DFT-LDA predicts that Bi<sub>2</sub>CdHfO<sub>6</sub> (space group R3) has an average ε<sub>∞</sub> of 5.812, a static refractive index n(0) averaged over directions of 2.411 and a signed birefringence (n<sub>ε</sub> − n<sub>ω</sub>) of -0.113.

EV93 gives LiTaS3 (space group R3c) (remark: doubtful) an average ε<sub>∞</sub> of 11.77 and a static refractive index n(0) averaged over directions of 3.430.